| Formula | Functional | Remark | Thermochemical threshold at 0 K [eV] |
|---|---|---|---|
| dissociative ionization of gaseous MoF₃Cl₃ into MoF₂Cl₃ + F⁺ + 2 e⁻ by electron impact | ωB97M-V//ωB97X-D3(BJ) | not checked against measurements | 20.20 |